Computed values

An In atom (neighbours O at 2.16, 2.21, 2.30, 2.30 and 2.46 Å; nearest metal Zn at 3.11 Å; 2.21 Å from the defect) with the most spin in its sphere at an O vacancy (charge +1; the missing O was bonded to 1 In and 2 Zn; nearest metals Zn at 2.1 Å, Zn at 2.2 Å, In at 2.2 Å, Zn at 3.5 Å and In at 5.0 Å) in low-density amorphous structure of InGaZnO₄ at 5.24 grams per cubic centimetre was studied in LAK on r²SCAN geometries (remark: not checked against measurements; a learned potential made the glass; the isotropic part lacks core polarization; this form is never the stable one in HSE06), where its ¹¹⁵In isotropic hyperfine coupling constant equals 3733 MHz, its principal hyperfine parameter Aii of ¹¹⁵In (smallest in magnitude) equals 3666 MHz, its principal ¹¹⁵In hyperfine coupling constant of intermediate magnitude equals 3673 MHz and its largest-magnitude principal value of the ¹¹⁵In hyperfine tensor equals 3861 MHz.